Calculations on Ra4SrO5 (I4/m) with PET-MAD-S 1.6 (machine-learned potential) yield a lowest ω_opt(Γ) (< 0 if imaginary) of -42.16 1/cm.
With PET-OMat-S (machine-learned potential), we obtain for PbSnTeSe (P21/m) (+2.4% shear strain between [100] and [010]) a lowest ω_opt(Γ) (< 0 if imaginary) of -26.13 1/cm.
With HSE06, we obtain for Ag2CaSiSSe3 (Cm) a computed E_gap of 2.32 eV.
With MS-PBEl, we obtain for NBrCl (P-1) (+1.6% biaxial strain in the (100) plane) a computed E_gap of 2.43 eV.